Computed values

InGaZnO4 in P2/m, Sn on Ga's site next to a vacancy of O, with its cations ordered, on the O site with 2 Ga + 2 Zn neighbours at a mean 1.99 Å, net spin 1 μB at charge +2 and 0 μB at charge +1 by HSE06 + one-dimensional multiphonon theory (remark: one charge is never the lowest (negative U); the pair isn't bound at some charges; other routes probably dominate; such values missed their lab check badly, and real capture can be far faster) → hole trapping cross-section at 150 K, direct multiphonon mechanism, trap charge +1 before capture 8.9e-21 cm², hole trapping cross-section at 450 K, direct multiphonon mechanism, trap charge +1 before capture 1.8e-19 cm², nonradiative hole capture coefficient at 300 K, direct multiphonon emission, for a centre initially in charge state +1 6e-13 cm³/s, E$_{a}$(σ$_{p}$) near 300 K, q = +1 before capture 0.06 eV